Computed values

[r²SCAN] SrAu₄Cd₂ in I4/mmm: rigidity modulus = 24 GPa, elastic modulus (E) = 67 GPa
[the RPA on the rivals' mixture (on r2SCAN's orbitals)] Zr₆N₅ in C2/m: ΔE_RPA relative to the competing phase mixture = -1 meV/atom
[r2SCAN+rVV10] realgar (arsenic monosulfide): crystal lattice energy = 130.3 kJ/mol
[r²SCAN] orthorhombic Pt₃Si, (110)-oriented surface: surface energy per unit area = 1.61 J m⁻²
[r2SCAN+rVV10] KSbO₃ (potassium metaantimonate) in Fd3̄m, (110)-oriented surface (remark: may be polar): surface energy per unit area = 1.52 J m⁻²
[r2SCAN+rVV10] SrInP in P4/nmm: V/N = 28.6 A^3/atom
[r²SCAN] Zr₃GeN₂ in P6₃/mmc: volumetric mass density = 7.14 g/cm3, energy relative to competing phases = 102 meV/atom, cohesion energy = 6.58 eV per atom, electronic density of states at the Fermi level N(EF) = 0.30 per eV per atom
[r2SCAN+rVV10] Hg₇Tl₂ in P3̄1m: volumetric mass density = 12.86 g/cm3, energy relative to competing phases = 7 meV/atom, cohesion energy = 1.13 eV per atom, electronic density of states at the Fermi level N(EF) = 0.27 per eV per atom
[RPA on RPBE's orbitals, for r2SCAN+rVV10's lowest face] ZrMoN in P4/nmm: RPA surface energy = 1.77 J m⁻²
[r²SCAN] TaGe in Cmcm: ΔHf = -0.06 eV per atom
[r2SCAN+rVV10] Sb₂TeS₂ in Pnma: rigidity modulus = 16 GPa, elastic modulus (E) = 41 GPa
[GGA-PBEsol] Cr3Ni12Zn in P4/mmm, (114) surface: work function = 5.10 eV
[r2SCAN+rVV10] Li₂C₂ (dilithium acetylide) in Immm: net magnetization = 0.00 μB/atom
[r²SCAN] MgCoAl₂ in Cmcm: net magnetization = 0.00 μB/atom
[revTPSS] HoIr in Pm-3m: ΔHf = -0.77 eV per atom [experiment: formation enthalpy = -161 kJ/mol (298 K, high temperature calorimetry)]
[RPBE] Ti4C3P in R-3m, (01-18) surface (remark: on (01−18), next to C and Ti, at a higher saddle than the lowest, with the bond at 1.30 Å): transition-state energy ETS for dissociative adsorption of N₂ with the RPBE functional = 2.427 eV
[r²SCAN] Hf₃HgN in Cmcm, (130)-oriented surface: work function = 3.93 eV
[r2SCAN+rVV10] Ag₃Au₂ in C2/m: elongation of the equilibrium crystal habit = 1.01, degree of flatness of the equilibrium particle shape = 1, mean specific surface energy of the Wulff polyhedron = 1.259 J m⁻², 5 nm particle formation energy = 0.105 eV per atom, sphericity Ψ of the equilibrium particle shape = 0.93
[HSE] BeCdSi₂As₄ in I4̄: V/N = 21.3 A^3/atom
[r2SCAN+rVV10] Ag₂BeGeTe₄ in I4̄: net magnetization = 0.00 μB/atom
[r²SCAN] Cu2ZnSiTeS3 in Cm, (010) surface (remark: on (010), next to S and Zn): r2SCAN H₂* dissociation barrier = 0.88 eV, activation barrier Ea for dissociative adsorption of H₂(g) calculated with the r2SCAN functional = 0.784 eV, H₂ dissociation TS energy (r2SCAN) = 0.78 eV
[RPBE] Mn₂Co₃Al in Cmmm, (010)-oriented surface: RPBE adsorption energy of O = -0.91 eV, RPBE adsorption energy of N = -1.15 eV, RPBE adsorption energy difference E_ads(N) − E_ads(O) = -0.231 eV
[r2SCAN+rVV10] Y₃PtO in Cmcm: V/N = 20.4 A^3/atom
[r²SCAN] ZnTiF6 in R-3: net magnetization = 0.00 μB/atom
[r²SCAN] Ag2HgSnSeS3 in Cm: V/N = 25.5 A^3/atom
[r²SCAN] CaPdSi in P2₁/c: volumetric mass density = 4.93 g/cm3, energy relative to competing phases = 7 meV/atom, cohesion energy = 4.44 eV per atom, electronic density of states at the Fermi level N(EF) = 0.37 per eV per atom
[r²SCAN] Tl₂AsSe in P4/mmm: bulk modulus = 53 GPa
[r²SCAN] CaPt₃As in P4/nmm: volumetric mass density = 12.57 g/cm3, energy relative to competing phases = 18 meV/atom, cohesion energy = 5.20 eV per atom, electronic density of states at the Fermi level N(EF) = 0.56 per eV per atom
[r²SCAN] B20 rhodium monogermanide: mean specific surface energy of the Wulff polyhedron = 1.25 J m⁻², degree of flatness of the equilibrium particle shape = 1, elongation of the equilibrium crystal habit = 1, sphericity Ψ of the equilibrium particle shape = 0.95, 5 nm particle formation energy = -0.347 eV per atom
[r²SCAN] Hf₂AlSi₂ in P4/mbm, (100)-oriented surface: work function = 4.30 eV
[r2SCANh] Sn₇SbO₁₆ in Immm: ΔHf = -1.78 eV per atom
[r2SCAN+U] Li₂Mn₃F₈ in P4₃32, neutral Mn vacancy (VMn): change in net magnetic moment per vacancy = -7 μB